Computed values

InGaZnO4 in a low-density amorphous state at 5.53 g/cm³, O atom (bonded to 1 In and 2 Ga; 2.74 Å from the defect) at interstitial H (charge -1; as a hydroxyl; nearest metals Ga at 2.3 Å, Ga at 2.4 Å, Ga at 3.0 Å, Ga at 3.0 Å and Ga at 3.1 Å); DFT (r2SCAN) (remark: not checked against measurements; a learned potential made the glass; metals trap two of the electrons, and in HSE06 such forms are almost never as stable as charge +1; includes a lasting rearrangement of the glass; without the cell's charged background, about 0.2 eV higher per unit of positive charge; with the core hole its sign may differ); initial-state O 1s binding-energy shift (relative to its element's mean in the defect-free film): 0.34 eV; initial-state O 1s binding-energy shift (relative to the same atom without the defect): 0.00 eV